{"formula": "molybdenum silicide (MoSi2)", "sg": "#139", "case": "0.2 at.% Si-rich", "xc": "r²SCAN + transition-state theory with r²SCAN vibrations", "remark": "this method missed its lab check on diffusion in compounds; may not be converged with the cell's size; a lower path may exist", "E_a of Si net-transport diffusivity (not tracer) at 300 °C, ⊥ c [eV]": 4.15, "log10 D of Si (D in cm²/s, net transport, not tracer) at 100 °C, perpendicular to the c axis": -55.5, "log10 D of Si (D in cm²/s, net transport, not tracer) at 300 °C, perpendicular to the c axis": -35.9, "log10 D of Si (D in cm²/s, net transport, not tracer) at 400 °C, perpendicular to the c axis": -30.5, "basal-plane Arrhenius prefactor of the net-transport diffusivity of Si, not tracer [cm²/s]": 4, "activation volume for Si diffusion perpendicular to the c axis, net transport rather than tracer [atomic volumes]": 1.28}